Within PBEsol on HSE06 geometries, Au on Si's site next to B on Si's site in diamond cubic Si in Fd-3m (charge +1, spin 1/2, about C3v symmetry, nucleus: Si with 4 Si at 2.35 to 2.38 Å, 7.92 Å from the atom with the most spin, mean of 3 alike) (remark: sensitive to the k-mesh; rough, as it's sensitive to the k-mesh; the isotropic part lacks core polarization) is found to have an A_iso(²⁹Si) of -3.28 MHz and an anisotropic HF interaction constant b for ²⁹Si (defined by A∥ = a + 2b) of -1.25 MHz.